DFT results

Task: estimate the HSE06+SOC result for free holes in Zn₃BO₇P [Cm, #8].
Answer: thermoelectric power at 900 K and a carrier density of 1e+18 cm⁻³ 788 uV/K, thermoelectric power at 900 K and a carrier density of 1e+19 cm⁻³ 589 uV/K, thermoelectric power at 900 K and a carrier density of 1e+20 cm⁻³ 391 uV/K and thermoelectric power at 900 K and a carrier density of 1e+21 cm⁻³ 194 uV/K

Q: What does r²SCAN give for chalcopyrite-type ZnSiP₂ (remark: signs depend on the cell's orientation)?
A: The ionic Pockels coefficient r41 is 0.10 pm/V and the ionic Pockels coefficient r63 is 0.13 pm/V.